crystal & space group & case & functional & result \\
\hline
CaMgSc2Zn4 & R-3m & (10-10) surface, 4.1 Å film & SevenNet-0 (machine-learned potential) & surface energy per unit area 1.0 J/m² \\
MnFe2Ni(110) & P4mm & 6.9-Å-thick slab & r²SCAN & magnetic moment 2.5 μ_B/atom \\
Ta6Mo & R-3 & - & GGA-PBEsol & cell volume per atom 17 A^3/atom \\
SrPdIn4 & P21/m & substitutional Y on the Sr site, 1-in-4 replacement & r²SCAN & lattice parameter along the a axis 4.546 Å; unit-cell edge length b 7.520 Å; unit cell dimension c 8.802 Å; average distance from the dopant site to its 17 nearest neighbors 3.580 Å; lattice volume change on a per-atom basis -2.048 % \\
Mg4Si3GeP2As6 & P1 & - & GGA-PBEsol & cell volume per atom 23 A^3/atom \\
ZrPd2 & I4/mmm & neutral Pd vacancy defect, 27-atom host supercell & r²SCAN & N(E) within ~0.4 eV of E_F 0.521 states/eV per atom \\
Ti2Ta2Zn & Fmmm & (001) surface, 11.0 Å film & r2SCAN+SOC & calculated electronic band gap 0.0 eV \\
Nb2WSi2 & P4/mbm & - & vdW-DF3-opt1 & cell volume per atom 15 A^3/atom \\